FeCo2Rh (I-4m2), on the lattice of FeIr2Rh by GGA-PBEsol => DOS within ~0.2 eV of E_F 1.284 states/eV per atom, average electron speed at the Fermi level 2.483 10⁵ m/s, DOS spin polarization near E_F -61.00 %, largest atomic spin magnetic moment 2.847 Bohr magnetons, E_MCA (positive: easy axis, negative: easy plane) 0.002 meV per atom, K_MCA (> 0 for an easy axis) 0.028 MJ/m³
InAlSb2 (R3m, #160), -2% biaxial strain parallel to (0001) by GGA-PBEsol => orientationally averaged effective hole mass (harmonic average) 0.086 m0, energy difference ΔE with respect to the unstrained lattice 8.307 meV per atom, mean in-plane stress σ_∥ (positive = tensile) -2.140 GPa
Sb2Ga2S5Se (C2, #5) by vdW-DF-cx => electron effective mass m* 0.48 m0
BaSn2O3 (C2/c, #15) by GGA-PBEsol => orientationally averaged effective hole mass (harmonic average) 0.723 m0
Nb7Mo (I4/mmm, #139) by OFR2 => DOS within ~0.2 eV of E_F 1.302 states/eV per atom
ScZrBi (P4/nmm) by PBEsol+U => volume 23.7 Å^3/atom
Sb4Te3 (R-3m, #166) by GGA-PBEsol => ΔH_f -0.08 eV/atom
Sn2H2Cl4 (P21/c, #14) by DD-RSH-CAM => calculated direct gap E_g,dir 5.815 eV